Computed values

Task: estimate the harmonic transition-state theory on r²SCAN+rVV10//rev-vdW-DF2 result for CHC(ads) → CH(ads) + C(ads) on mixed-terminated (Al/Rh) RhAl(110) (remark: the same calculation in rev-vdW-DF2 missed its lab check on barriers).
Answer: log10 of the forward rate coefficient in s⁻¹ at 200 °C -10.9, log10 of the forward rate coefficient in s⁻¹ at 300 °C -6.8, log10 of the forward rate coefficient in s⁻¹ at 400 °C -3.9 and 300 °C reverse rate constant per site at unit coverages, log10(k/s⁻¹) 6.7

Q: What does r²SCAN+rVV10 give for an inhibitor layer of HCOOH (bound by HCOOH → CHO2* + ½ H2) on bare TiN(100) (1.78 nm² cell, 0.6 molecules per nm²) (remark: its electronic state is in doubt)?
A: The electron work function is 2.98 eV.

Q: What does HSE06 + Boltzmann transport with a constant mean free path give for SnLu3C [Pm-3m] (cell and coordinates from the r²SCAN meta-GGA) (remark: the same calculation in r2SCAN missed its lab check)?
A: The 295 K ordinary Hall coeff. (low field, − for electrons, + for holes) is -6.81 ×10⁻¹⁰ m³/C.

Q: What does r2SCAN give for ruthenium interstitial in amorphous Ti35Al15N50 (geometry-optimized from the largest cavities, site average) (remark: this method missed its lab check; a learned potential made the glass; single hops understate the barrier to diffusion)?
A: The minimum single-hop barrier is 1.43 eV and the saddle-point energy of the lowest-barrier hop relative to bulk Ru is 2.76 eV.